## LiBa₂GaP₂S in I-4m2, #119
DFT (r2SCAN) results
bulk modulus B_0: 53 GPa

## IrO₃ in P6₃22, #182, (11-20) surface
DFT (r2SCAN) results
E_surf: 1.3 J/m^2